Calculated properties

Formula	Space group	Method	ε″ (interband, 0.5 eV)	ε″ (interband, 0.75 eV)	ε″ (interband, 1 eV)	ε″ (interband, 1.25 eV)	ε″ (interband, 1.5 eV)	ε″ (interband, 2 eV)
tetragonal Co-Rh compound Co₃Rh₄	I4/mmm, no. 139	r2SCAN meta-GGA	107	67	52	44	34	26
hexagonal La-Au-Bi compound LaAuBi	P6₃/mmc, no. 194	r2SCAN+rVV10	15	15	21	21	23	25